DFT results

Q: What does r2SCAN on HSE06 geometries give for the (Ge_{Al}–Ca_{Al}) defect complex in α-Al2O3 (space group R-3c) (charge state +1, total spin 1/2, approximate point group C1)?
A: The integrated spin density summed over all Al sites is -0.01 electrons, the integrated spin density summed over all Ca sites is 0.01 electrons, the integrated spin density summed over all Ge sites is 0.00 electrons and the integrated spin density summed over all O sites is 1.00 electrons.

Task: estimate the RPBE//rev-vdW-DF2 result for the reaction CH2C(C)CH2* → CH2CC* + CH2* on Al-terminated NiAl(100) (remark: not checked against measurements).
Answer: ΔrE for separately adsorbed species 0.15 eV

Q: What does r2SCAN give for an O atom (bonded to 1 In, 1 Ga and 1 Zn; 3.14 Å from the defect) at interstitial H (charge -1; as H on metal; nearest metals In at 1.8 Å, In at 2.7 Å, Zn at 2.8 Å, Zn at 2.9 Å and Zn at 3.5 Å) in non-crystalline In–Ga–Zn oxide with [In]:[Ga]:[Zn] = 2:1:1 (remark: not checked against measurements; a learned potential made the glass; usually not the lowest form at this charge; without the cell's charged background, about 0.2 eV higher per unit of positive charge; with the core hole its sign may differ)?
A: The initial-state O 1s core-level shift (CLS) from the mean O binding energy in the defect-free film is -0.17 eV and the initial-state contribution to the O 1s binding energy shift, referenced to the same atom with no defect present is -0.03 eV.

Task: estimate the r2SCAN result for a Zn atom (bonded to 4 O; 3.59 Å from the defect) at interstitial H (charge +1; as a hydroxyl; nearest metals Zn at 2.4 Å, Zn at 2.6 Å, In at 2.7 Å, In at 2.9 Å and In at 2.9 Å) in amorphous In-Zn oxide (In:Zn = 2:1) (remark: such values missed their lab check; a learned potential made the glass).
Answer: ⁶⁷Zn quadrupole coupling constant (C_Q) 17.8 MHz and ηQ 0.83